crystal & case & theory & remark & result \\
\hline
dissociation of adsorbed CH3CH2O into adsorbed CH3CHO and H on Ru(0001) & - & rev-vdW-DF2 & not checked against measurements & reaction energy with each species adsorbed separately 0.01 eV \\
reaction Si(CH3)(N(C(CH3)(NCH3))(CH3))* → SiN(C(CH3)(NCH3))(CH3)* + CH3* on Ir(111) & - & optB88-vdW//rev-vdW-DF2 & not checked against measurements & reaction energy with each species adsorbed separately 0.70 eV \\
loss of one Cl atom from adsorbed SiCl3CH3 to the surface, forming SiCl2CH3* and Cl*, on Si-terminated NiSi2(111) & - & RPBE//rev-vdW-DF2 & not checked against measurements & reaction energy with each species adsorbed separately -0.62 eV \\
amorphous HfO2 surface bearing 6.7 OH groups per nm² & reaction O-H* + HfCp(NMe2)3 → O-Hf(C5H5)(NMe2)2* + HNMe2 (HfCp(NMe2)3 = (cyclopentadienyl)tris(dimethylamido)hafnium) at a full inhibitor layer of hexanethiol (bound by HexSH + OH* → C6H13S* + H2O; 4.2 per nm²), less one molecule per cell,, 1.19 nm² cell & rev-vdW-DF2//r2SCAN+rVV10 & not checked against measurements; a surface atom is drawn up, over an unknown barrier; one patch of a glass that a learned potential made & reaction energy with the products still adsorbed, referenced to the separated reactants 0.50 eV; reaction energy to the fully separated products, referenced to the separated reactants 0.47 eV \\
dissociation of adsorbed CH2CH2OH into adsorbed CH2CHOH and H on Rh(111) & - & rev-vdW-DF2 & not checked against measurements & reaction energy with each species adsorbed separately -0.30 eV \\
dissociation of adsorbed SiHF3 into adsorbed SiF3 and adsorbed H on the Si-terminated (021) surface of C49-TiSi2 (indexed with a < c < b) & - & optB88-vdW//rev-vdW-DF2 & not checked against measurements & reaction energy with each species adsorbed separately -0.70 eV \\
hydroxylated (0001) surface of α-Al2O3 with a bridging OH density of 15.3 nm⁻² & reaction O-H* + O-MoF5* → (O)2MoF4* + HF (later ligand exchange; following O-H* + MoF6 → O-MoF5* + HF; the grafted Mo is bonded to one O of the surface), 1.37 nm² cell & RPBE//r2SCAN+rVV10 & not checked against measurements & ΔE to the non-interacting products (reaction energy) 1.05 eV; reaction energy to separated products at the most favorable site found 0.76 eV; reaction energy to the adsorbed products, before desorption 0.72 eV; desorption energy of the volatile product 0.34 eV \\
(111) face of TiN with a complete NH adlayer in the bulk-continuation nitrogen sites & reaction N-H* + MoO2Cl2 → N-MoOCl2(OH)*, 0.93 nm² cell & r2SCAN+rVV10 & not checked against measurements & reaction energy to the adsorbed products relative to the separated reactants (annealed surface) -1.49 eV \\
dissociation of adsorbed SiH2F2 into adsorbed SiHF2 and H on Mo(110) & - & optB88-vdW//rev-vdW-DF2 & not checked against measurements & reaction energy with each species adsorbed separately -0.25 eV \\
SiH3CH2CHCH2* → CH2CHCH2* + SiH3* over Ni-terminated δ-Ni2Si (100) (b < a < c) & - & r2SCAN+rVV10//rev-vdW-DF2 & not checked against measurements & reaction energy with each species adsorbed separately -0.25 eV \\
amorphous SiO2 with 4.1 OH per nm² & reaction butanal → C4H8O* (in which the surface's O-Si bond parts), 1.45 nm² cell & HSE06-D3(BJ)//r2SCAN+rVV10 & not checked against measurements; one patch of a glass that a learned potential made; the slab has a lower form & reaction energy with the products still adsorbed, referenced to the separated reactants -1.58 eV \\
clean Si(001)-2×1 with +3.0% in-plane biaxial strain & reaction Ga (second layer) + Si (top layer) → Ga (top layer) + Si (second layer) (direct exchange between the top two layers; the two bonded atoms swap places directly, with no adatom or vacancy to help), 2.51 nm² cell & rev-vdW-DF2//r2SCAN+rVV10 & not checked against measurements; a bare dimer is flat rather than buckled in some state; on this stretched face a flat dimer may be lower; other bonds change too & energy of the products relative to the reactants -0.48 eV \\